Calculations on Co7Y4Si6 (Im-3m, #229) with r2SCAN yield a magnetic Curie temperature of 200 K, a T_MF of 242 K, a Curie–Weiss temperature of 242 K and a magnon bandwidth of 109 meV.

With r2SCAN, we obtain for RuHfSr2O6 (Fm-3m, #225) a magnetic Curie temperature of 339 K, a T_MF of 438 K, a Curie–Weiss temperature of 438 K and a magnon bandwidth of 161 meV.